Formula & Symmetry & System & Functional & Remark & Ionization potential [eV] & experimental value \\
\hline
Mg4ZnO5 & Immm & (001) surface, 7.5 Å film & PBE & - & 4.57 & - \\
Ga$_{2}$TeSe & R3m & atomically thin sheet, 2-layer-thick film & PBE+rVV10L & doubtful & 4.83 & - \\
MgZnO2 & Pmc21 & (010) surface, 17.0 Å film & PBE & - & 6.32 & - \\
Pb$_{4}$Se$_{3}$Te & C2/m & (100) surface, 21.4-Å-thick slab & revPBE & - & 4.91 & - \\
CaO (calcium oxide) & - & slab model of the (001) surface, roughly 14 Å in thickness, outermost Ca sites occupied by Sr & HSE06 & - & 3.90 & - \\
Al$_{5}$InN$_{6}$ & C2/m & (010) surface, 13.3-Å-thick slab & r²SCAN & - & 4.54 & - \\
CdZnSe$_{2}$ & P3m1 & (11$\bar{2}$0) surface, 6.2-Å-thick slab & HSE06@PBE & - & 6.46 & - \\
Ge$_{2}$N$_{2}$O & Cc & (010) surface, 10.8-Å-thick slab & PBEsol & - & 6.66 & - \\
Ge3SSeTe & P3m1 & (11-20) surface, 6.0 Å film & PBEsol & - & 4.66 & - \\
SrCaTi$_{2}$O$_{6}$ & I$\bar{4}$2m & (100) surface, 5.4-Å-thick slab & PBE & - & 5.68 & - \\
Li$_{2}$GeWO$_{6}$ & R$\bar{3}$ & (11$\bar{2}$0) surface, 10.1-Å-thick slab & revPBE & - & 6.37 & - \\
GaAlAsSb & P3m1 & (11-20) surface, 4.1 Å film & LDA & - & 5.57 & - \\
Hf$_{4}$TiS$_{10}$ & C2/m & atomically thin sheet, 1L & PBE+D3(BJ) & - & 6.20 & - \\
BiSb5Se2Te7 & Cm & sheet, 1 layer & rev-vdW-DF2 & doubtful & 5.33 & - \\
PbS (lead sulfide) & - & atomically thin sheet & LDA & doubtful & 7.05 & - \\
PbSnS2 & Amm2 & (010) surface, 8.2 Å film & HSE06@PBE & - & 5.57 & - \\
LaLuO3 & P3m1 & (11-20) surface, 5.6 Å film & PBE0@PBE & - & 5.83 & - \\
β-silicon nitride & P6$_{3}$/m & (0001) surface, 7.3-Å-thick slab & PBE & - & 5.76 & - \\
LiBeAs & P4/nmm & (100) surface, 14.9-Å-thick slab & PBE & - & 4.12 & - \\
K$_{2}$PtH$_{4}$ & I4/mmm & (100) surface, 8.5-Å-thick slab & HSE06@PBE & - & 5.91 & - \\
MgO & - & (110) film, about 10 Å thick, with Zn for the outermost Mg & PBEsol & - & 5.77 & - \\
Cs$_{2}$PdC$_{2}$ & P$\bar{3}$m1 & (11$\bar{2}$0) surface, 11.5-Å-thick slab & PBE & - & 2.19 & - \\
AlAs (aluminum arsenide) & - & (110) surface, 10.1-Å-thick slab & r²SCAN & - & 5.62 & AlAs (F-43m): ionisation energy = 6 eV \\
BN (boron nitride) & F$\bar{4}$3m & (110) surface, 7.7-Å-thick slab & PBE0@PBE & - & 7.86 & - \\